rev-vdW-DF2 run on surface reaction AlBrI* → AlBr* + I* on the Al-terminated γ-TiAl(110) surface finished: aluminum-iodine distance in the activated complex (bond being broken) = 3.19 angstrom, magnitude of the TS imaginary frequency with the slab atoms held fixed = 34 cm⁻¹, total net Bader charge of the adsorbed species in the TS geometry = -0.88 e, E_ZPE(TS) − E_ZPE(IS) = -0.01 eV